Calculated properties

[DFT-HSE06] SiO2 on Si0.5Ge0.5(001) strained to Si, Si dangling bond (backed by two Si and one Ge, a model of the Pb1 centre) near the interface, 1.0 Å into the Si0.5Ge0.5 from interface 1, total charge +1, reaction: Si-H + H in a bond of the channel → bare Si + H2 (remark: one path at one site in one model; this method missed its lab check): E_TS relative to isolated DB⁰ + H2(g) + h⁺ at the Si0.5Ge0.5 VBM = 1.03 eV, final-state energy relative to the isolated neutral dangling bond, gas-phase H2 and a hole at the Si0.5Ge0.5 VBM = 0.33 eV